DFT results

compound, space group, case, functional, remark, result
As1 Pd1 Ti6, Pm-3, -, r2SCAN meta-GGA, -, formation energy per atom -0.5 eV per atom
TiVO3, R3c, -, derived from displacements and Berry phases for the dielectric response (r2SCAN+U), -, mean polar phonon frequency 257 1/cm
Au1 Cl6 Na1 Sn2, Pa-3, -, "a learned potential, harmonic, on a structure that the potential relaxed and DFT didn't", -, "frequency of the softest zone-centre optic mode with a machine-learning interatomic potential (negative when imaginary) 10 1/cm; highest zone-centre mode wavenumber from an ML force field neglecting LO/TO splitting 357 1/cm; lowest cell-doubling zone-boundary phonon frequency (MLIP, imaginary modes shown as negative) 14 1/cm; largest imaginary phonon frequency from a machine-learning potential (given as negative, 0 if none) 0 1/cm; MLIP maximum phonon frequency 358 1/cm; average phonon frequency from a machine-learning interatomic potential 149 1/cm"
P1 Rh1 S1, Pbca, -, r2SCAN+rVV10, -, average volume per atom 15 Å³ per atom
Al2 Cs4 O6, C2/m, -, r2SCAN0, without LO-TO splitting, highest phonon wavenumber at q = 0 (without LO–TO splitting) 924 1/cm
wurtz-stannite Cu2HgSiSe4, -, -, r2SCAN meta-GGA, -, shear modulus μ 26 GPa; elastic modulus 68 GPa
SrMg2O3, Immm, (001) surface, r2SCAN meta-GGA, -, surface energy per unit area 1.2 J m⁻²
C4 Na3 S1, Immm, -, r2SCAN meta-GGA, -, "ωln 33.0 meV; r2SCAN London penetration depth λL in the clean limit 69 nm; ξ0 (clean limit, r2SCAN) 73 nm; spread of SC gap Δ(k) over the FS, r2SCAN 61 %; r2SCAN product λ⟨ω²⟩ of EPC constant and mean square phonon frequency 4828 meV²"